Simulation summary

| formula | symmetry | system | functional | remark | result |
|---|---|---|---|---|---|
| MoN (molybdenum mononitride) | P6_3/mmc, #194 | Lu(Mo) defect (site 1 of 2), 1 in 16 | DFT-r2SCAN | - | lattice parameter a 2.863 angstrom; length of lattice vector c 11.43 angstrom; doped-site bond distance d_avg, averaged over the 6 nearest neighbours 2.284 angstrom; relative change in volume per atom 1.534 % |
| BaScSi | P4/nmm | Al substituting for Si, 1 in 8 | mBEEF | doubtful: it includes the strain energy of another functional's geometry | substitution energy E_sub 0.83 eV |
| (110) InZnHf2 surface | P4/mmm, #123 | 8.5 Å film | HISS | doubtful: it includes the strain energy of another functional's geometry | surface energy σ 1.64 J/m^2 |
| (110) Hg2CdTe3 surface | F222, #22 | 7.5 Å film | DFT-PBEsol | - | electron work function 4.69 eV |
| PtTaSe3Te | Cm, #8 | nanosheet, 2 layers | rVV10 | - | electronic DOS in a window of about ±0.2 eV centered on the Fermi energy 0.611 states/eV per atom |
| Ti4CO5 | P-1 | - | SOGGA11 | - | electronic DOS in a window of about ±0.4 eV centered on the Fermi energy 0.405 states/eV per atom |
| In3P2Sb | Cm, #8 | Cd(In) defect (site 6 of 6), 1 in 18 | DFT-r2SCAN | - | lattice parameter a 14.43 angstrom; unit-cell edge length b 4.251 angstrom; length of lattice vector c 12.37 angstrom; doped-site bond distance d_avg, averaged over the 4 nearest neighbours 2.689 angstrom; relative change in volume per atom -0.684 % |
| AgCu2O4 | C2/c | - | r²SCAN+D4 | - | electronic DOS in a window of about ±0.4 eV centered on the Fermi energy 0.379 states/eV per atom |
| SrGeP2 | I-42d | Ba substituting for Sr, 1 in 8 | DFT-r2SCAN | - | calculated maximum bandgap in the neighbourhood of the Fermi energy 0.953 eV; calculated electronic gap between occupied and empty levels 0.953 eV |
| BiTa3K4O12 | Im-3m, #229 | - | DFT-HSE06 | - | calculated bandgap energy 2.22 eV |
| MnTiF6 (manganese(II) hexafluorotitanate) | Fm-3m, #225 | - | DFT-r2SCAN | - | calculated maximum bandgap in the neighbourhood of the Fermi energy 1.731 eV; calculated electronic gap between occupied and empty levels 1.731 eV |
| AgNiLaSi2 | P4/nmm, #129 | V(Ni)^{0} defect, 30-atom cell, from the pure elements | DFT-HSE06 | doubtful: it includes the strain energy of another functional's geometry | E_form 2.56 eV |
| Nb3Ta4ZrN8 | P3m1, #156 | S(N) defect (site 6 of 8), 12.5% S | DFT-r2SCAN | - | electronic DOS in a window of about ±0.4 eV centered on the Fermi energy 0.333 states/eV per atom |
| In5NAs4 | I-4, #82 | Hg(In) defect (next to 4 As), 1 in 20 | DFT-HSE06 | - | substitution energy E_sub 1.73 eV |
| (010) YHOSe surface | P2_1/m, #11 | 5.9 Å film | HISS | - | calculated bandgap energy 3.61 eV |
| Zn6HgCdSe8 | P-42m, #111 | - | MACE-MPA-0 (machine-learned potential) | - | formation energy from the elements -0.64 eV per atom |